Computed values

When an In vacancy near the interface of Al2O3 on In0.5Ga0.5As(110) (2.6 Å into the In0.5Ga0.5As from interface 2, the lower (110) face of In0.5Ga0.5As against Al2O3, at a site bonded to 4 As) is calculated with hybrid DFT (HSE06) (remark: one site in one model; one charge is only metastable; includes a wider rearrangement of the stack; the defect moves or rebonds away from this site; not converged with the cell's size; an unsure charge correction; this method missed its lab check), the transition level above valence band of In0.5Ga0.5As (0/-1) is -1.32 eV, the transition level below conduction band of In0.5Ga0.5As (0/-1) is 1.84 eV, the transition level above valence band of amorphous Al2O3 (0/-1) is 1.98 eV and the transition level below conduction band of amorphous Al2O3 (0/-1) is 3.46 eV.